Computed values

We ran r2SCAN + spin-orbit coupling + Boltzmann transport with a constant relaxation time on Nb5Ge3 in P63/mcm (r2SCAN structure) (remark: the same calculation in r2SCAN missed its lab check on Hall coefficients for a constant mean free path; the mean Hall coefficient's sign depends on the scattering that is assumed) and found that its low-field Hall coefficient R_0 for H ∥ a at T = 295 K is 1.03 ×10⁻¹⁰ m³/C, its normal Hall coefficient at 295 K in a weak magnetic field parallel to c (negative for n-type conduction) is -13.0 ×10⁻¹⁰ m³/C and its ordinary R_H at 295 K (low-field limit, directional average, negative if electron-like) is -3.65 ×10⁻¹⁰ m³/C.
When Mg3In in P63/mmc (r2SCAN structure) is calculated with r2SCAN + spin-orbit coupling + Boltzmann transport with a constant relaxation time (remark: the same calculation in r2SCAN missed its lab check on Hall coefficients for a constant mean free path; the mean Hall coefficient's sign depends on the scattering that is assumed), the low-field Hall coefficient R_0 for H ∥ a at T = 295 K is 0.034 ×10⁻¹⁰ m³/C, the normal Hall coefficient at 295 K in a weak magnetic field parallel to c (negative for n-type conduction) is -0.351 ×10⁻¹⁰ m³/C and the ordinary R_H at 295 K (low-field limit, directional average, negative if electron-like) is -0.094 ×10⁻¹⁰ m³/C.
When ZrNiGa in #189 (after r2SCAN structural relaxation) is calculated with r2SCAN + Boltzmann transport with a constant mean free path (remark: this method missed its lab check; so anisotropic that a polycrystal's value can lie far from the mean; numerically unsure, as it hardly conducts in one direction), the low-field Hall coefficient R_0 for H ∥ a at T = 295 K is -0.549 ×10⁻¹⁰ m³/C, the normal Hall coefficient at 295 K in a weak magnetic field parallel to c (negative for n-type conduction) is 45.9 ×10⁻¹⁰ m³/C and the ordinary R_H at 295 K (low-field limit, directional average, negative if electron-like) is 14.9 ×10⁻¹⁰ m³/C.
We ran PBEsol + Boltzmann transport with a constant relaxation time on Mg5Ga2 (pentamagnesium digallide) in #72 (r2SCAN-optimized geometry with lattice parameters c < a < b) (remark: the same calculation in r2SCAN missed its lab check on Hall coefficients for a constant mean free path; the mean Hall coefficient's sign depends on the scattering that is assumed) and found that its low-field Hall coefficient R_0 for H ∥ a at T = 295 K is -0.959 ×10⁻¹⁰ m³/C, its ordinary Hall coefficient for B ∥ b and ω_cτ ≪ 1 at 295 K (R_H < 0 for electrons) is -1.93 ×10⁻¹⁰ m³/C, its normal Hall coefficient at 295 K in a weak magnetic field parallel to c (negative for n-type conduction) is 0.417 ×10⁻¹⁰ m³/C and its ordinary R_H at 295 K (low-field limit, directional average, negative if electron-like) is -0.825 ×10⁻¹⁰ m³/C.
We ran r2SCAN + Boltzmann transport with electron-phonon scattering on MgAg2Cd in Fm-3m (remark: this method missed its lab check on Hall coefficients for a constant mean free path) and found that its low-field Hall coefficient R_0 at T = 295 K is 0.325 ×10⁻¹⁰ m³/C and its phonon-limited μ_H(295 K) is 7.4 cm2/V·s.
We ran r2SCAN + spin-orbit coupling + Boltzmann transport with a constant relaxation time on TiOsP in P-62m (r2SCAN structure) (remark: the same calculation in r2SCAN missed its lab check on Hall coefficients for a constant mean free path; a component's sign depends on the scattering that is assumed; so anisotropic that a polycrystal's value can lie far from the mean) and found that its low-field Hall coefficient R_0 for H ∥ a at T = 295 K is -0.953 ×10⁻¹⁰ m³/C, its normal Hall coefficient at 295 K in a weak magnetic field parallel to c (negative for n-type conduction) is 12.2 ×10⁻¹⁰ m³/C and its ordinary R_H at 295 K (low-field limit, directional average, negative if electron-like) is 3.43 ×10⁻¹⁰ m³/C.
We ran LAK + Boltzmann transport with a constant mean free path on LaMgRh in #62 (DFT-r2SCAN optimised structure, b_0 < a_0 < c_0) (remark: the same calculation in r2SCAN missed its lab check; so anisotropic that a polycrystal's value can lie far from the mean) and found that its low-field Hall coefficient R_0 for H ∥ a at T = 295 K is -6.18 ×10⁻¹⁰ m³/C, its ordinary Hall coefficient for B ∥ b and ω_cτ ≪ 1 at 295 K (R_H < 0 for electrons) is -4.25 ×10⁻¹⁰ m³/C, its normal Hall coefficient at 295 K in a weak magnetic field parallel to c (negative for n-type conduction) is -0.032 ×10⁻¹⁰ m³/C and its ordinary R_H at 295 K (low-field limit, directional average, negative if electron-like) is -3.49 ×10⁻¹⁰ m³/C.
When SrAu3In3 in #59 (structure optimized with r2SCAN, axes chosen so that c > b > a) is calculated with HSE06 + Boltzmann transport with a constant mean free path (remark: the same calculation in r2SCAN missed its lab check; a component's sign depends on the scattering that is assumed), the low-field Hall coefficient R_0 for H ∥ a at T = 295 K is 0.753 ×10⁻¹⁰ m³/C, the ordinary Hall coefficient for B ∥ b and ω_cτ ≪ 1 at 295 K (R_H < 0 for electrons) is 2.48 ×10⁻¹⁰ m³/C, the normal Hall coefficient at 295 K in a weak magnetic field parallel to c (negative for n-type conduction) is 1.80 ×10⁻¹⁰ m³/C and the ordinary R_H at 295 K (low-field limit, directional average, negative if electron-like) is 1.68 ×10⁻¹⁰ m³/C.
When Sr5Sn3 in #140 (after r2SCAN structural relaxation) is calculated with r2SCAN + spin-orbit coupling + Boltzmann transport with a constant mean free path (remark: the same calculation in r2SCAN missed its lab check; the structure isn't fully relaxed; its Fermi surface is small, so slight doping could change this greatly; a component's sign depends on the scattering that is assumed), the low-field Hall coefficient R_0 for H ∥ a at T = 295 K is -100 ×10⁻¹⁰ m³/C, the normal Hall coefficient at 295 K in a weak magnetic field parallel to c (negative for n-type conduction) is -47.3 ×10⁻¹⁰ m³/C and the ordinary R_H at 295 K (low-field limit, directional average, negative if electron-like) is -82.7 ×10⁻¹⁰ m³/C.
We ran r2SCAN + Boltzmann transport with a constant mean free path on La2CuGe6 in #38 (DFT-r2SCAN optimised structure, b_0 < a_0 < c_0) (remark: this method missed its lab check; so anisotropic that a polycrystal's value can lie far from the mean) and found that its low-field Hall coefficient R_0 for H ∥ a at T = 295 K is 7.99 ×10⁻¹⁰ m³/C, its ordinary Hall coefficient for B ∥ b and ω_cτ ≪ 1 at 295 K (R_H < 0 for electrons) is 14.4 ×10⁻¹⁰ m³/C, its normal Hall coefficient at 295 K in a weak magnetic field parallel to c (negative for n-type conduction) is 8.35 ×10⁻¹⁰ m³/C and its ordinary R_H at 295 K (low-field limit, directional average, negative if electron-like) is 10.2 ×10⁻¹⁰ m³/C.
We ran r2SCAN + Boltzmann transport with a constant relaxation time on Ti2Rh6B in #225 (after r2SCAN structural relaxation) (remark: this method missed its lab check on Hall coefficients for a constant mean free path) and found that its low-field Hall coefficient R_0 at T = 295 K is 3.10 ×10⁻¹⁰ m³/C.
When mitrofanovite Pt3Te4 in #166 (after r2SCAN structural relaxation) is calculated with r2SCAN + spin-orbit coupling + Boltzmann transport with a constant relaxation time (remark: the same calculation in r2SCAN missed its lab check on Hall coefficients for a constant mean free path; without dispersion, so weakly bound layers or chains may lie too far apart; so anisotropic that a polycrystal's value can lie far from the mean), the low-field Hall coefficient R_0 for H ∥ a at T = 295 K is 4.75 ×10⁻¹⁰ m³/C, the normal Hall coefficient at 295 K in a weak magnetic field parallel to c (negative for n-type conduction) is 5.33 ×10⁻¹⁰ m³/C and the ordinary R_H at 295 K (low-field limit, directional average, negative if electron-like) is 4.94 ×10⁻¹⁰ m³/C.